Computed values

Formula  Symmetry  Case  Functional  Remark  Result
RhLi  #187  (11-20) slab, 5.3 Å thick  PBEsol  doubtful  DOS within ~0.2 eV of EF 1.327 states/eV per atom
B20 MnSi  P213  (001) surface, 9.0 Å film  PBEsol  -  DOS within ~0.2 eV of EF 0.567 states/eV per atom; spin polarization ratio near the Fermi energy -35.52 %; maximum local spin moment 2.565 Bohr magnetons